First-principles data

low-density amorphous InGaZnO4 (4.75 g/cm³), O atom (neighbours Ga at 1.86 Å (which has 4 O), Zn at 1.99 Å (4 O), In at 2.13 Å (5 O); 1.7 Å from the defect) at an O vacancy (charge +2; the missing O was bonded to 1 In, 1 Ga and 1 Zn; nearest metals Zn at 2.0 Å, In at 2.3 Å, Ga at 2.9 Å, Zn at 3.2 Å and Ga at 3.3 Å) | HSE06 ΔSCF on r2SCAN geometries (remark: not checked against measurements; a learned potential made the glass; without the cell's charged background, about 0.2 eV higher per unit of positive charge) | O 1s XPS binding energy shift vs. the mean over O atoms in the defect-free film 0.50 eV
TiN in Fm-3m, No. 225, nickel diffusion by exchange with a vacancy, on N's site, paired with a vacancy of N | PBEsol on r2SCAN geometries (remark: not checked against measurements) | impurity–vacancy binding energy (positive if attractive) 0.04 eV
W(110) (clean surface), reaction Mo(CO)6 → Mo(CO)5* + CO* at a full inhibitor layer of N,N-dimethylaniline (bound by PhNMe2 → C8H10N* + ½ H2; 2.0 per nm²), 1.48 nm² cell | r2SCAN+rVV10 | Mo–C distance between the reacting atoms in the transition state 2.18 Å | Mo–W distance between the reacting atoms in the transition state 5.28 Å | C–W distance between the reacting atoms in the transition state 3.04 Å
reaction Zn(Me-amd)* → Zn* + Me-amd* on Ru(0001), Me-amd: N,N'-dimethylacetamidinate | RPBE//rev-vdW-DF2 (remark: this method puts whole depositions too far uphill) | ΔE_rxn (species adsorbed separately) -0.38 eV
perovskite-structured CaHfO3, (001) film at +1% biaxial strain, space group P21/m, pseudocubic axes a ≤ b | PBEsol on r2SCAN+rVV10 geometries (remark: not checked against measurements) | average Born effective charge of O along the a axis -2.69 e | site-averaged b-axis Born effective charge of oxygen -2.64 e | average Born effective charge of O along the c axis -2.70 e
TiSi2 in Fddd, S trapped at a vacancy of Si, S next to 5 Ti and 7 Si | r2SCAN (remark: rough, from a coarse k-mesh) | relaxation volume -0.8 Å3
parallel-plate capacitor of wurtzite-type Al0.67Sc0.33N(0001) with both Pt(111) plates grounded, 8 cation planes thick, ordered alloy with zigzag chains of the rarer cation, fcc Pt strained to fit the film, single domain, with 1 N added for each outermost cation at its top interface | spin-polarized r2SCAN+rVV10 on geometries relaxed without spin (remark: not checked against measurements; an interface reacted) | energy difference between the two polarisation directions (upward minus downward) -1.34 J/m^2
gaseous PbH3 | PBE0-D3(BJ) | total dipole moment 0.50 D | energy of the highest occupied molecular orbital -6.15 eV | calculated frontier orbital energy gap 2.78 eV | E_ZPE 42.6 kJ mol⁻¹ | standard molar entropy at 298 K 249 J/(mol K) | harmonic wavenumber of the strongest infrared band 1778 1/cm
gas-phase reaction Si(CH3)3(N(CH3)2) + Si(OH)2(OSiH3)2 → Si(CH3)3(OSi(OH)(OSiH3)2) + HN(CH3)2, second reactant: a molecular model of a geminal silanol; surface modeled: silica | transition-state theory with Eckart tunneling on PW6B95-D3(BJ)//ωB97X-D3(BJ) (remark: not checked against measurements) | decadic logarithm of the reaction rate constant in cm³ per molecule per second at 100 °C in the high-pressure limit -21.3 | decadic logarithm of the reaction rate constant in cm³ per molecule per second at 200 °C in the high-pressure limit -20.6 | decadic logarithm of the reaction rate constant in cm³ per molecule per second at 300 °C in the high-pressure limit -20.1 | decadic logarithm of the reaction rate constant in cm³ per molecule per second at 400 °C in the high-pressure limit -19.8
amorphous InGaZnO_x (In/Ga/Zn molar ratio 1/1/2), In atom (bonded to 6 O; 3.69 Å from the defect) at an O vacancy holding two H (charge +2; as one H on metal and a hydroxyl; the missing O was bonded to 1 In, 1 Ga and 2 Zn; nearest metals In at 2.0 Å, Zn at 2.2 Å, Zn at 2.4 Å, Ga at 2.6 Å and Zn at 3.5 Å) | LAK on r2SCAN geometries (remark: such values missed their lab check, which had only other elements; a learned potential made the glass; includes a lasting rearrangement of the glass) | ¹¹⁵In quadrupolar coupling constant C_Q 183 MHz
gas-phase reaction HfCp2Cl2 + C6H5OH → Hf(OC6H5)CpCl2 + CpH, second reactant: a molecular model of a phenolic hydroxyl; surface modeled: an oxidised carbon mask, or a resist | PBE0-D3(BJ)//ωB97X-D3(BJ) (remark: not checked against measurements; part of the path wasn't followed, so the barrier may be higher) | Δ‡H at 298 K (singlet PES, referenced to separated reactants) 60.3 kJ mol⁻¹
first intermediate in the aqueous cleavage of the Si-O bond of Si(OSiH3)2(CH3)-OSiH3 (a cluster model of a low-k organosilicate) by HF with HCl, 3 further explicit waters, etchant at 1 mol/L, its parts already together, associative path; at this point: adduct | ωB97M-V/SMD//B3LYP-D4 | Wiberg bond order (WBO) of the silicon–oxygen bond to the leaving group 0.66 | IAO charge on the central Si atom 1.82 e | partial charge on the leaving oxygen from intrinsic atomic orbital analysis -0.98 e | Wiberg index of the Si–F bond just formed 0.52